Simulation summary

Q: What does rev-vdW-DF2 give for a bilayer of WSSe (Se-W-S from the bottom) on MoSSe (Se-Mo-S from the bottom) in AbA AcA stacking (site letters run upward, cations lowercase and anions uppercase, layers constrained to equal in-plane lattice constants) (remark: not checked against measurements; sensitive to the choice of valence shells)?
A: The energy measured from that of the AbA BaB registry is 72.86 meV per unit cell and the interlayer spacing d (between the facing atomic planes) is 3.670 Å.

Q: What does rev-vdW-DF2 give for an antiparallel bilayer of MoSe2 on WSe2 in AbA CbC stacking (sites lettered from the bottom, anions in capitals, strained to a common lattice) (remark: not checked against measurements; sensitive to the choice of valence shells)?
A: The energy measured from that of the AbA BaB registry is 24.96 meV per unit cell and the interlayer spacing d (between the facing atomic planes) is 3.271 Å.

Task: estimate the r²SCAN+rVV10 result for a bilayer of MoSSe (S-Mo-Se from the bottom) on WSe2 with its upper layer shifted 5/6 of the cell's long diagonal from AbA AcA stacking (sites lettered from the bottom, anions in capitals, strained to a common lattice, AbA BaB is at 1/3) (remark: not checked against measurements).
Answer: energy measured from that of the AbA BaB registry 49.65 meV per unit cell, interlayer spacing d (between the facing atomic planes) 3.526 Å and electrostatic potential of the top vacuum region relative to the bottom one 644.7 mV

Q: What does optB86b-vdW give for a bilayer of H-MoSTe (Te-Mo-S from the bottom) on WSe2 in AbA AcA stacking (site letters run upward, cations lowercase and anions uppercase, layers constrained to equal in-plane lattice constants) (remark: not checked against measurements; sensitive to the choice of valence shells)?
A: The energy measured from that of the AbA BaB registry is 78.21 meV per unit cell and the interlayer spacing d (between the facing atomic planes) is 3.936 Å.

Q: What does HSE06-D3(BJ) on r²SCAN+rVV10 geometries give for a bilayer of WSSe (S-W-Se from the bottom) on WSe2 in AbA AcA stacking (site letters run upward, cations lowercase and anions uppercase, layers constrained to equal in-plane lattice constants) (remark: not checked against measurements; sensitive to the layer spacing, which this method didn't relax)?
A: The energy measured from that of the AbA BaB registry is 132.86 meV per unit cell.

Q: What does RPA@PBEsol on r²SCAN+rVV10 geometries give for a bilayer of MoSSe (Se-Mo-S from the bottom) on MoSe2 midway between AbA BaB and AbA CbC stacking (site letters run upward, cations lowercase and anions uppercase, layers constrained to equal in-plane lattice constants) (remark: not checked against measurements; sensitive to the layer spacing, which this method didn't relax)?
A: The energy measured from that of the AbA BaB registry is 24.71 meV per unit cell.

Q: What does r²SCAN+rVV10 give for a bilayer of MoSSe (Se-Mo-S from the bottom) on MoSSe (S-Mo-Se from the bottom) with its upper layer shifted 5/6 of the cell's long diagonal from AbA AcA stacking (sites lettered from the bottom, anions in capitals, AbA BaB is at 1/3) (remark: not checked against measurements)?
A: The energy measured from that of the AbA BaB registry is 48.41 meV per unit cell and the interlayer spacing d (between the facing atomic planes) is 3.649 Å.

Q: What does r²SCAN+rVV10 give for an antiparallel bilayer of WS2 with its upper layer shifted 5/6 of the cell's long diagonal from AbA AcA stacking (sites lettered from the bottom, anions in capitals, AbA BaB is at 1/3) (remark: not checked against measurements)?
A: The energy measured from that of the AbA BaB registry is 46.03 meV per unit cell and the interlayer spacing d (between the facing atomic planes) is 3.481 Å.

Task: estimate the r²SCAN+rVV10 result for an antiparallel bilayer of WSe2 with its upper layer shifted 1/6 of the cell's long diagonal from AbA AcA stacking (sites lettered from the bottom, anions in capitals, AbA BaB is at 1/3) (remark: not checked against measurements).
Answer: energy measured from that of the AbA BaB registry 46.40 meV per unit cell and interlayer spacing d (between the facing atomic planes) 3.606 Å

Q: What does optB86b-vdW give for a bilayer of H-MoSTe (Te-Mo-S from the bottom) on MoSe2 in AbA AcA stacking (site letters run upward, cations lowercase and anions uppercase, layers constrained to equal in-plane lattice constants) (remark: not checked against measurements; sensitive to the choice of valence shells)?
A: The energy measured from that of the AbA BaB registry is 80.17 meV per unit cell and the interlayer spacing d (between the facing atomic planes) is 3.926 Å.